Calculated properties

Sc4AlN5 in Immm, +2.4% biaxial strain in the (010) plane
functional: HSE06
calculated energy gap: 1.22 eV

ZnSe₂ in P3̄m1
functional: LDA
mean atomic volume: 18.8 Å³ per atom